InAl4N4As (I-4); DFT-HSE06; unit cell dimension a: 7.396 Å; lattice parameter c: 4.824 Å; density: 4.452 g/cm3; avg. NN distance r_NN: 1.979 Å; mean As–neighbor distance (4 nearest neighbors): 2.344 Å
VTiTaO6 (P4_2nm, No. 102); DFT-r2SCAN; unit cell dimension a: 4.652 Å; lattice parameter c: 9.000 Å
NbMoSSe3 (Pmm2, No. 25), phosphorus-for-sulfur substitution, substitution level 1/4; r2SCAN+D3(BJ); unit cell dimension a: 3.368 Å; lattice parameter b: 12.60 Å; lattice parameter c: 5.813 Å; mean dopant-site bond length (CN = 3): 2.430 Å; ΔV_atom/V_atom: -0.188 %
Zr2Ge (P4/nmm, No. 129); DFT-r2SCAN; unit cell dimension a: 3.954 Å; lattice parameter c: 7.739 Å; density: 7.003 g/cm3; avg. NN distance r_NN: 2.804 Å; separation of the closest pair of atoms: 2.796 Å
Pd3Al (I4/mcm, No. 140), germanium-for-aluminum substitution, substitution level 1/8; DFT-r2SCAN; unit cell dimension a: 5.377 Å; lattice parameter c: 8.075 Å; mean dopant-site bond length (CN = 8): 2.592 Å; ΔV_atom/V_atom: 0.228 %
Ba2Pd6AuB (R-3m, No. 166); DFT-r2SCAN; unit cell dimension a: 5.893 Å; lattice parameter c: 19.98 Å
Ga8Al4As2BiSb9 (P3m1, No. 156), mid pair; DFT-r2SCAN; unit cell dimension a: 8.626 Å; lattice parameter c: 21.08 Å; shortest Bi···Bi pair distance d_min: 6.138 Å
A15 Mo3Pt, zinc-for-molybdenum substitution, substitution level 1/24; DFT-r2SCAN; unit cell dimension a: 4.982 Å; mean dopant-site bond length (CN = 14): 2.885 Å; ΔV_atom/V_atom: -0.188 %
Cd3Zn2SSe4 (R3m, No. 160); DFT-HSE06; unit cell dimension a: 4.174 Å; lattice parameter c: 51.49 Å; density: 5.231 g/cm3; avg. NN distance r_NN: 2.525 Å; separation of the closest pair of atoms: 2.463 Å
D019 Co3Pt (P63/mmc); DFT-r2SCAN; unit cell dimension a: 5.193 Å; lattice parameter c: 4.109 Å
Li2FeBr4 (Cmmm, No. 65); DFT-HSE06; unit cell dimension a: 7.784 Å; lattice parameter b: 11.07 Å; lattice parameter c: 3.831 Å
B2 FeAl, mercury-for-aluminum substitution, Hg doping level: 6.25%; DFT-r2SCAN (remark: doubtful: the cells may be in different spin or electronic states, so their differences needn't come from the stated change); unit cell dimension a: 2.951 Å; mean dopant-site bond length (CN = 8): 2.655 Å; ΔV_atom/V_atom: 11.12 %